Calculated properties

[DFT-r2SCAN] F on O's site in amorphous In-Ga-Zn oxide (In:Ga:Zn = 1:4:1), at an O site originally bonded to Ga at 1.82 Å, Ga at 1.83 Å, Zn at 2.02 Å, Fermi level at the conduction band minimum, against ½F2 and ½O2 (remark: a learned potential made the glass; not checked against measurements; one site in one model): formation energy of the defect in the +1 charge state = -0.03 eV
[r²SCAN+rVV10//rev-vdW-DF2] surface-bound cyclo[CCCHCHCHCH] on Si-terminated TiSi2(111) in the C54 structure (remark: the same calculation in rev-vdW-DF2 missed its lab check): ΔE_form (ref. CH4(g) and H2(g)) = 7.25 eV
[r²SCAN+rVV10//rev-vdW-DF2] Si-terminated TiSi(210) (lattice constants b < c < a) with adsorbed CHCHCHCHC (remark: the same calculation in rev-vdW-DF2 missed its lab check): ΔE_form (ref. CH4(g) and H2(g)) = 5.89 eV
[optB88-vdW//rev-vdW-DF2] SiFN(CH3)2 on the silicon-terminated IrSi(011) surface, Miller index referred to axes b < a < c (remark: the same calculation in rev-vdW-DF2 missed its lab check): formation energy, gas references CH4, NH3, SiH4, HF and H2 = -2.16 eV